DFT results

According to PBEsol+DMFT, a (001) thin film of Nb8Pd (about 14 Å thick ({110} on the underlying cubic axes)) has a largest long-lived d-shell local moment in the paramagnetic state of 0.169 μB, a largest unscreened (instantaneous) d-shell local moment of 1.779 μB and a quasiparticle mass renormalisation of 1.123. According to PBEsol+DMFT, Cr4GaNiS8 (space group F-43m) has a largest long-lived d-shell local moment in the paramagnetic state of 2.972 μB and a largest unscreened (instantaneous) d-shell local moment of 3.224 μB. At the PBEsol+DMFT level, Cd substituting for Cr (site 1 of 4) in KCr3S5 (space group C2/m) (1 in 12) (remark: not the ground state) shows a largest long-lived d-shell local moment in the paramagnetic state of 3.144 μB and a largest unscreened (instantaneous) d-shell local moment of 3.351 μB. At the PBEsol+DMFT level, substitutional Cu on the Fe site (CuFe) (next to 8 Fe) in D03 Fe3Ge (4.17% Cu) shows a largest long-lived d-shell local moment in the paramagnetic state of 2.351 μB and a largest unscreened (instantaneous) d-shell local moment of 2.606 μB.